Simulation summary

Calculations on In1 O8 Rb4 Y3 in R-3m with r²SCAN yield a distance to the next valence band of 0.00 eV.
With r2SCAN+U, we obtain for SrAmHfTiO6 in F-43m a sunlight absorbed by an opaque piece of 83 %, a daylight through a 10 nm film of 94 % and a mean interband ε2 from 800 to 2500 nm of 4.2.
Calculations on Ni2IrZn4 in I4/mmm with r²SCAN yield a states at Fermi level with spin-orbit coupling of 0.36 per eV per atom and a cohesive energy with spin-orbit coupling of 3.29 eV/atom.
With r²SCAN, we obtain for Ag2 Sc3 in P4/mmm a states at the Fermi level of 0.77 per eV per atom.
With r²SCAN, we obtain for Cu8 O7 in I-4m2 a bulk modulus of 137 GPa.
Calculations on Ca3 O7 Si2 in P2_1/c with r²SCAN yield a mean electron mass of 0.55 m_e.
With r2SCAN+rVV10, we obtain for Br1 Hg2 Sb3 in C2/c a calculated least direct gap of 1.20 eV and a calculated band gap with spin-orbit coupling of 0.96 eV.
Calculations on Ca1 F1 O4 Ru1 in C2/m with r2SCAN shifted to the HSE06 gap yield a refractive index at 589 nm (along b) of 1.94, a refractive index at 589 nm (at 5° from a) of 2.07 and a refractive index at 589 nm (nearly perpendicular to the ab plane) of 2.18.